With PBEsol, we obtain for Si: silicon with 1 As and 2 C added, and 2 Si removed, structure bd4049 an energy from the start of -1.72 eV.
Calculations on HfO2: the (−111) surface of monoclinic HfO2 with 2 F and 1 H added, structure eb3c7d with PBEsol yield an energy from the start of -1.44 eV.
Calculations on GaN: the GaN(10−10) surface with 1 B and 2 O added, and 1 N removed, structure 639c43 with PBEsol yield an energy from the start of -5.12 eV.
With PBEsol, we obtain for SiC: 4H-SiC with 3 C removed, structure 6142cb an energy from the start of 0.46 eV.
Calculations on SiO2: α-quartz with 1 O and 3 H added, and 1 Si removed, structure 74a153 with PBEsol yield an energy from the start of -0.32 eV.
Calculations on Ge: the Ge(001) surface with 1 Cl, 1 Ge, 1 S and 2 H added, structure d47fb9 with r2SCAN yield an energy from the start of -2.98 eV.